DFT results

compound & system & theory & remark & lowest unoccupied level of the slab (after the step, with any gaseous product gone, relative to vacuum) [eV] \\
\hline
Cl-terminated Si(111) (one Cl per surface Si atom) & etch step (*Si)3SiCl + HF(g) → (*Si)3SiF + HCl(g) (HF replacing Cl), in-plane cell area of 1.15 nm² & r2SCAN+rVV10 & its k-points omit Γ, so the gap may be too wide & -4.77 \\